Calculations on (111) cleavage with Zr replacing Ir atoms at the fracture plane in Ir (space group Fm3̄m, #225) (zirconium sheet concentration 3.91/nm², equivalent to 1 in every 4 primitive planar cells, neutral supercell, split at an interlayer distance of 2.22 Å) with r2SCAN+rVV10 on r2SCAN geometries (remark: the same calculation in r2SCAN missed its lab check) yield a change in the relaxed work of separation per Zr atom (its segregation energy from the crystal to the new surface, negative if it embrittles) of -0.42 eV and a relative change in the relaxed work of separation (from the pure crystal's) of -4.5 %.